Calculated properties

compound; space group; system; method; theoretical band gap [eV]
ordered In0.875Ga0.125Se; No. 8; 2D sheet, 2 layers; HSE06+D3(BJ); 1.8